Computed values

Compound & Space group & Method & Result \\
\hline
NaNi$_2$(SeO$_4$)$_2$(OH)·H$_2$O & Cm & r2SCAN+U & O 2p orbital occupancy per atom 5.0; band center ε_2p − E$_{VBM}$ of occupied O states -3.11 eV \\
K2Y2HfTe6 & C2/m & r2SCAN+rVV10 & K 3p orbital occupancy per atom 6.0; band center ε_3p − E$_{VBM}$ of occupied K states -14.12 eV; Y 4d orbital occupancy per atom 1.8; Hf 5d orbital occupancy per atom 2.6; Te 5s orbital occupancy per atom 1.7; band center ε_5s − E$_{VBM}$ of occupied Te states -10.48 eV \\
RbKCeF6 & P-31c & r2SCAN & Ce 4f orbital occupancy per atom 0.8; band center ε_4f − E$_{VBM}$ of occupied Ce states -0.62 eV; F 2p orbital occupancy per atom 5.5; band center ε_2p − E$_{VBM}$ of occupied F states -0.76 eV \\
double perovskite La$_2$LiO$_6$Ta & - & r2SCAN & O 2p orbital occupancy per atom 4.9; band center ε_2p − E$_{VBM}$ of occupied O states -1.63 eV \\
C$_{10}$H$_{20}$CuN$_2$O$_6$ & P2$_1$/c & r2SCAN+rVV10 & N 2p orbital occupancy per atom 4.0; band center ε_2p − E$_{VBM}$ of occupied N states -6.04 eV; H 1s orbital occupancy per atom 0.6; band center ε_1s − E$_{VBM}$ of occupied H states -5.82 eV; Cu 3d orbital occupancy per atom 9.3; band center ε_3d − E$_{VBM}$ of occupied Cu states -2.00 eV \\
CrK$_2$Se$_4$Zn$_2$ & C2/m & r2SCAN+rVV10 & K 3p orbital occupancy per atom 6.0; band center ε_3p − E$_{VBM}$ of occupied K states -14.25 eV; Zn 3d orbital occupancy per atom 10; band center ε_3d − E$_{VBM}$ of occupied Zn states -6.99 eV; Cr 3d orbital occupancy per atom 4.8; band center ε_3d − E$_{VBM}$ of occupied Cr states -1.20 eV \\
Sr3Mg4In2 & C2/m & r2SCAN & In 5s orbital occupancy per atom 1.7; normalized first moment of the occupied In 5s projected density of states about E$_F$ -5.24 eV; In 5p orbital occupancy per atom 3.7; normalized first moment of the occupied In 5p projected density of states about E$_F$ -1.27 eV \\
ErS$_2$ & P2$_1$/c & r2SCAN & Er 5d orbital occupancy per atom 1.9; S 3p orbital occupancy per atom 4.5; band center ε_3p − E$_{VBM}$ of occupied S states -3.35 eV \\
HgPb$_2$Y & P4/mmm & r2SCAN & Pb 6p orbital occupancy per atom 2.7; normalized first moment of the occupied Pb 6p projected density of states about E$_F$ -2.68 eV \\
Ni$_2$Pt$_3$Rh & Cmmm & r2SCAN & Ni 3d orbital occupancy per atom 8.7; normalized first moment of the occupied Ni 3d projected density of states about E$_F$ -2.07 eV; Rh 4d orbital occupancy per atom 8.2; normalized first moment of the occupied Rh 4d projected density of states about E$_F$ -2.73 eV; Pt 5d orbital occupancy per atom 8.9; normalized first moment of the occupied Pt 5d projected density of states about E$_F$ -3.70 eV \\
B$_6$MoNb$_2$ & P6/mmm & r2SCAN & Nb 4d orbital occupancy per atom 4.1; normalized first moment of the occupied Nb 4d projected density of states about E$_F$ -4.57 eV; Mo 4d orbital occupancy per atom 5.1; normalized first moment of the occupied Mo 4d projected density of states about E$_F$ -3.89 eV; B 2p orbital occupancy per atom 2.5; normalized first moment of the occupied B 2p projected density of states about E$_F$ -6.28 eV \\
Ag$_2$Au$_2$BaCa & P$\bar{3}$m1 & r2SCAN & Ba 5p orbital occupancy per atom 6.0; normalized first moment of the occupied Ba 5p projected density of states about E$_F$ -14.12 eV; Ag 4d orbital occupancy per atom 9.9; normalized first moment of the occupied Ag 4d projected density of states about E$_F$ -4.90 eV; Au 5d orbital occupancy per atom 9.8; normalized first moment of the occupied Au 5d projected density of states about E$_F$ -4.48 eV \\
Ag6InO8Cl & Fm-3m & r2SCAN & Cl 3p orbital occupancy per atom 5.7; normalized first moment of the occupied Cl 3p projected density of states about E$_F$ -1.85 eV; O 2p orbital occupancy per atom 4.9; normalized first moment of the occupied O 2p projected density of states about E$_F$ -4.21 eV \\
Li$_3$Nb$_7$O$_{19}$ & P6$_3$/m & r2SCAN & Nb 4d orbital occupancy per atom 2.4; band center ε_4d − E$_{VBM}$ of occupied Nb states -3.85 eV; O 2p orbital occupancy per atom 4.9; band center ε_2p − E$_{VBM}$ of occupied O states -2.41 eV \\
Cd$_3$Cs$_2$F$_{12}$Sc & R$\bar{3}$m & r2SCAN & Cs 5p orbital occupancy per atom 6.0; normalized first moment of the occupied Cs 5p projected density of states about E$_F$ -5.30 eV; Cd 4d orbital occupancy per atom 9.9; normalized first moment of the occupied Cd 4d projected density of states about E$_F$ -5.07 eV; Sc 3d orbital occupancy per atom 1.0; normalized first moment of the occupied Sc 3d projected density of states about E$_F$ -2.47 eV \\
C$_2$SSc$_4$Zn & P$\bar{6}$m2 & r2SCAN & S 3p orbital occupancy per atom 4.8; normalized first moment of the occupied S 3p projected density of states about E$_F$ -4.18 eV \\
Ga$_2$HfNi$_4$Zr & P$\bar{6}$m2 & r2SCAN & Hf 5d orbital occupancy per atom 3.0; normalized first moment of the occupied Hf 5d projected density of states about E$_F$ -2.59 eV; Zr 4d orbital occupancy per atom 3.1; normalized first moment of the occupied Zr 4d projected density of states about E$_F$ -2.38 eV; Ni 3d orbital occupancy per atom 8.8; normalized first moment of the occupied Ni 3d projected density of states about E$_F$ -2.09 eV \\
Cd$_3$HgSe$_4$ & Pmn2$_1$ & r2SCAN+rVV10 & Hg 5d orbital occupancy per atom 10; band center ε_5d − E$_{VBM}$ of occupied Hg states -6.29 eV; Cd 4d orbital occupancy per atom 10; band center ε_4d − E$_{VBM}$ of occupied Cd states -7.98 eV; Se 4p orbital occupancy per atom 5.1; band center ε_4p − E$_{VBM}$ of occupied Se states -2.12 eV \\
Sr2Pt4Ga3Sn & P-4m2 & r2SCAN & Pt 5d orbital occupancy per atom 9.1; normalized first moment of the occupied Pt 5d projected density of states about E$_F$ -3.44 eV; Ga 4s orbital occupancy per atom 1.3; normalized first moment of the occupied Ga 4s projected density of states about E$_F$ -6.68 eV; Ga 4p orbital occupancy per atom 2.3; normalized first moment of the occupied Ga 4p projected density of states about E$_F$ -3.33 eV \\
O$_{12}$TiTl$_2$W$_3$ & C2 & r2SCAN & W 5d orbital occupancy per atom 3.1; band center ε_5d − E$_{VBM}$ of occupied W states -4.09 eV; O 2p orbital occupancy per atom 4.8; band center ε_2p − E$_{VBM}$ of occupied O states -2.33 eV \\
GaYZr & P4/nmm & r2SCAN & Ga 4p orbital occupancy per atom 2.6; normalized first moment of the occupied Ga 4p projected density of states about E$_F$ -1.54 eV \\
CsGaMo2O8 & P-3m1 & r2SCAN & Cs 5p orbital occupancy per atom 6.0; band center ε_5p − E$_{VBM}$ of occupied Cs states -5.41 eV; Ga 4s orbital occupancy per atom 0.4; band center ε_4s − E$_{VBM}$ of occupied Ga states -6.25 eV; Ga 4p orbital occupancy per atom 0.7; band center ε_4p − E$_{VBM}$ of occupied Ga states -4.23 eV \\
Au$_6$CaZn$_4$ & P$\bar{6}$m2 & r2SCAN & Au 5d orbital occupancy per atom 9.8; normalized first moment of the occupied Au 5d projected density of states about E$_F$ -4.82 eV; Zn 3d orbital occupancy per atom 10; normalized first moment of the occupied Zn 3d projected density of states about E$_F$ -7.73 eV \\
Rb5GdO4 & Pmmn & r2SCAN+rVV10 & O 2p orbital occupancy per atom 5.2; band center ε_2p − E$_{VBM}$ of occupied O states -0.72 eV \\